DFT results

Calculations on the SiH3SiH2SiH2* → SiH3SiH2* + SiH2* reaction on silicon-terminated IrSi(011) (axes b < a < c) with rev-vdW-DF2 (remark: not checked against measurements; an adsorbate has partly split) yield a reaction energy (each species adsorbed separately) of -1.18 eV.
Calculations on the reaction OH* + aniline → NHPh* + H2O on TiN(111) with θ(O) = 1 at the next N sites and θ(H) = 1/3 on top of the O (0.93 nm² supercell) with RPBE//r2SCAN+rVV10 (remark: not checked against measurements) yield a reaction energy (from the separated reactants to the adsorbed products) of 1.49 eV, a reaction energy (from the separated reactants to the separated products) of 1.78 eV and a desorption energy of the gaseous product of 0.28 eV.
Calculations on the reaction Ru(tmm)(CO)3 → Ru(tmm)(CO)2* + CO (Ru(tmm)(CO)3 = tricarbonyl(trimethylenemethane)ruthenium) at a full inhibitor layer of acetylacetone (enol) (bound by Hacac + OH* → C5H7O2* + H2O; 2.0 per nm²) on a-TiO2 with a surface OH coverage of 4.1 per nm² (1.46 nm² supercell) with HSE06-D3(BJ)//r2SCAN+rVV10 (remark: not checked against measurements; one patch of a glass that a learned potential made) yield a reaction energy (from the separated reactants to the adsorbed products) of 0.28 eV and a reaction energy (from the separated reactants to the separated products) of 0.53 eV.
Calculations on the reaction Y-O + HF → Y-F + H-O of one molecule with one Y-O bond in amorphous Y2O3 network (attack at the Y of one YO6 unit, on a typical 2.21 Å bond whose leaving O is shared by 4 Y at 94°, 106° and 132° to it) with r2SCAN on r2SCAN+rVV10 geometries (remark: the same calculation in r2SCAN+rVV10 missed its lab check on reaction energies; a learned potential made the glass; other bonds change too; the search is unsure in glasses with a metal; the molecule falls apart with no barrier; the attacked bond doesn't fully break) yield a reaction energy (from the free gas and the empty glass, negative if favourable) of -0.99 eV.
With rev-vdW-DF2, we obtain for the reaction Ru(CH2CHCH2)* + O* → Ru(CH2CHCH)* + OH* on Ru(0001) (remark: this method puts whole depositions too far uphill) a reaction energy (each species adsorbed separately) of 0.48 eV.
Calculations on the reaction O-H* + Hf(OiPr)4 → O-Hf(OiPr)3* + iPrOH (Hf(OiPr)4 = tetraisopropoxohafnium) at a full inhibitor layer of acetic acid (bound by AcOH + OH* → C2H3O2* + H2O; 3.4 per nm²) on a-SiO2 with a surface OH coverage of 4.1 per nm² (1.45 nm² supercell) with ωB97M-V//r2SCAN+rVV10 (remark: not checked against measurements; one patch of a glass that a learned potential made; the separated products may be too high; the slab has a lower form) yield a reaction energy (from the separated reactants to the separated products) of -0.85 eV.
With HSE06-D3(BJ)//r2SCAN+rVV10, we obtain for the reaction O-H* + O-Hf(NMe2)3* → (O)2Hf(NMe2)2* + HNMe2 (later ligand exchange; following O-H* + Hf(NMe2)4 → O-Hf(NMe2)3* + HNMe2; the grafted Hf is bonded to two O of the surface) on hydroxylated m-HfO2(-111) with 2.3 terminal and 2.3 bridging OH groups per nm² (1.31 nm² surface cell) (remark: not checked against measurements) a reaction energy (to the separated products) of 1.84 eV, a reaction energy (to the separated products, at the best site found) of 1.18 eV, a reaction energy (to the adsorbed products, before desorption) of 0.74 eV and a desorption energy of the gaseous product of 1.10 eV.
Calculations on the reaction [C2H3N3]* + Mo(CO)6 → [C2H3N3]Mo(CO)5* + CO at a full inhibitor layer of 1,2,4-triazole (bound by triazole → C2H3N3*; 2.7 per nm²) on bare W(110) surface (1.48 nm² supercell) with r2SCAN+rVV10 (remark: not checked against measurements) yield a reaction energy (from the separated reactants to the adsorbed products) of -1.77 eV and a reaction energy (from the separated reactants to the separated products) of 0.04 eV.
With r2SCAN+rVV10//rev-vdW-DF2, we obtain for the reaction COOH* → CO* + OH* on Al/Co-terminated CoAl(110) (remark: not checked against measurements; the slab's lower magnetic state isn't used) a reaction energy (each species adsorbed separately) of -1.41 eV.
With r2SCAN+rVV10//rev-vdW-DF2, we obtain for the decomposition of chemisorbed or physisorbed CH3CH(CH3)NCHCNCH(CH3)CH3 to surface-bound CH3CH(CH3)NCCHNC(CH3)CH3 and H on Co/Si-terminated CoSi(100) (remark: not checked against measurements; the slab's lower magnetic state isn't used) a reaction energy (each species adsorbed separately) of 0.51 eV.
With r2SCAN+rVV10, we obtain for the etch step (*Ge)(*GeH)(*Si)Si(OH) + HF(g) + H2O(g) → (*Ge)(*GeH)SiF(OH) + *SiH + H2O(g) (HF breaking the Si-Si back bond, with H2O as the proton's relay) on Si0.5Ge0.5(100) with each Si–Ge dimer capped by OH at Si and H at Ge, alternating sides along the row (Si site, nearest neighbors before the step: O 1.66 Å, Si 2.36 Å, Ge 2.40 Å, Ge 2.47 Å, bond broken: 2.36 Å, cell area: 1.22 nm²) (remark: not checked against measurements; one random arrangement of the alloy; other bonds change too) a reaction energy (from the separated reactants to the separated products) of -1.05 eV, a reaction energy (from the separated reactants to the adsorbed products, before desorption) of -1.55 eV and a desorption energy of the gaseous product of 0.50 eV.
With rev-vdW-DF2, we obtain for cyclo[CCHCHCHCHCH]_ad + O_ad → cyclo[CCCHCHCHCH]_ad + OH_ad on the (111) surface of Rh (remark: not checked against measurements) a reaction energy (each species adsorbed separately) of 0.67 eV.
Calculations on bond cleavage in adsorbed SiH3N(C(CH3)(NCH(CH3)2))(CH(CH3)2) yielding the adsorbates iPr-amd and SiH3 on silicon-terminated NiSi2(111) (iPr-amd: N,N'-diisopropylacetamidinate) with RPBE//rev-vdW-DF2 (remark: not checked against measurements) yield a reaction energy (each species adsorbed separately) of -0.80 eV.
With rev-vdW-DF2//r2SCAN+rVV10, we obtain for the reaction SiH3Cl → SiH3* + Cl* on clean germanium (100) surface with p(2×2) ordering of buckled dimers (1.28 nm² supercell) (remark: not checked against measurements) a reaction energy (from the separated reactants to the adsorbed products) of -1.08 eV.
Calculations on the reaction Si-O + NH3 → Si-NH2 + H-O of one molecule with one Si-O bond in amorphous MgSiO3 (lowest found in a search over such bonds) with r2SCAN on r2SCAN+rVV10 geometries (remark: the same calculation in r2SCAN+rVV10 missed its lab check on reaction energies; a learned potential made the glass; the search is unsure in glasses with a metal; the attacked bond doesn't fully break) yield a reaction energy (from the free gas and the empty glass, negative if favourable) of 0.12 eV.
Calculations on the reaction Ru(EtCp)(NC4H4) → Ru(NC4H4)* + EtCp* (Ru(EtCp)(NC4H4) = (ethylcyclopentadienyl)(pyrrolyl)ruthenium) on hydroxylated m-ZrO2(-111) with 4.5 × 10¹⁴ bridging OH/cm² (1.33 nm² supercell) with rev-vdW-DF2//r2SCAN+rVV10 (remark: not checked against measurements) yield a reaction energy (from the separated reactants to the adsorbed products) of 1.38 eV.